First-principles data

Q: What does HSE06 give for the (021) surface of Rb2C2O4 (Pbam) (ending in O over Rb, from the bulk band edges)?
A: The electron affinity is 1.57 eV.

Q: What does HSE06 give for a (010) slab of monoclinic TlNdP<sub>2</sub>S<sub>7</sub> (#14) (outermost layer S, subsurface TlS, from the bulk band edges) (remark: 4f levels left out)?
A: The electron affinity is 3.04 eV.

Task: estimate the HSE06 result for a (20-3) slab of monoclinic SnC<sub>2</sub>O<sub>4</sub> (#15) (outermost layer O, subsurface C, from the bulk band edges).
Answer: electron affinity 3.37 eV

Q: What does HSE06 give for a (31-1) slab of monoclinic SrGa<sub>4</sub>O<sub>7</sub> (#15) (outermost layer O, subsurface GaO, from the bulk band edges)?
A: The electron affinity is 3.51 eV.

Task: estimate the r²SCAN result for a (11-21) slab of trigonal CaMn<sub>2</sub>As<sub>2</sub> (#164) (outermost layer Mn, subsurface As, from the bulk band edges).
Answer: electron affinity 3.79 eV

Task: estimate the r²SCAN result for the (102) surface of BaMg2OsH8 (P42/mmc) (ending in half a plane of H over Ba, from the bulk band edges).
Answer: electron affinity 2.05 eV

Task: estimate the r²SCAN result for a (310) slab of sillenite Bi<sub>12</sub>TiO<sub>20</sub> (outermost layer Bi (out of Bi<sub>2</sub>O<sub>3</sub>), subsurface half a layer of O, 3 O, half a layer of O, O, BiO<sub>3</sub> (out of Bi<sub>2</sub>O<sub>3</sub>) and Bi<sub>2</sub>O, from the bulk band edges).
Answer: electron affinity 2.45 eV

Task: estimate the HSE06 result for a (311) slab of double perovskite Sr<sub>2</sub>AlSbO<sub>6</sub> (outermost layer half a layer of Sb, subsurface SrO<sub>3</sub>, from the bulk band edges).
Answer: electron affinity 2.02 eV